Simulation summary

formula  symmetry  case  method  remark  surface formation energy [J/m²]
TiPd8  I4/mmm, #139  (411) surface  r2SCAN meta-GGA  -  1.8
Sr3Ir8Ge7Si  Amm2, #38  (001) surface  r2SCAN meta-GGA  -  0.2
Ca5YWO7F5  P1, #1  (2-10) surface  r2SCAN+rVV10  -  0.9
Ir3Pt5P3  Pmmm  (001) surface  r2SCAN meta-GGA  -  1.1
Gd8AuGa7O24  P-1, #2  (011) surface  r2SCAN meta-GGA  -  1.3
Cu2CdSiS4  Pc, #7  (110) surface  r2SCAN meta-GGA  may be polar  0.4
SnTe5  P2/m, #10  (102) surface  r2SCAN+rVV10  perhaps lowered by a distortion  0.3
α-ThSi2-type LaSi2  I41/amd  (112) surface  r2SCAN meta-GGA  -  0.8
InAl3P4  Pmc21  (100) surface  r2SCAN meta-GGA  -  0.9
LuBi3O6  I-42m, #121  (101) surface  r2SCAN meta-GGA  -  0.6
La7Al8ThO24  R32, #155  (11-23) surface  r2SCAN meta-GGA  -  1.6
CoFeN2  P-4m2  (112) surface  r2SCAN meta-GGA  -  1.5
Ag5Ta4O12  F-43m  (331) surface  r2SCAN meta-GGA  perhaps lowered by a distortion  0.7
Be2GaVN4  I-42m, #121  (001) surface  r2SCAN meta-GGA  -  2.2
VSbO5  P212121  (010) surface  r2SCAN meta-GGA  -  0.9
SrMgCdP2  C2/m  (20-1) surface  DFT (PBEsol)  -  0.6
ordered Hf0.5Ti0.5N  P63/mmc, #194  (10-12) surface  r2SCAN meta-GGA  -  2.0
BiSbSe2S2  Cmc21, #36  (001) surface  r2SCAN+rVV10  -  0.2
B14As3P11  R3m  (11-23) surface  r2SCAN+rVV10  may be polar  2.1
YZrRe3Os  P63mc, #186  (20-21) surface  r2SCAN meta-GGA  -  2.7
SiN  P63/mmc, #194  (0001) surface  r2SCAN meta-GGA  -  0.0
SnGeSe4  I-4  (110) surface  r2SCAN+rVV10  -  0.5
Li2TbYTe4  Cm  (31-1) surface  r2SCAN+rVV10  -  0.5
CuSe  Cmcm, #63  (010) surface  r2SCAN meta-GGA  -  0.3